{"formula": "orthorhombic CoAlO4", "sg": "Cmmm", "xc": "HSE06 hybrid DFT", "magnetization M [Bohr magnetons per atom]": 0.33}